crystal & space group & system & theory & remark & surface energy per unit area [J m-2] \\
\hline
TaW2Mo & P4mm & (110) surface, 6.7 Å film & SG4 & doubtful: it includes the strain energy of another functional's geometry & 3.5 \\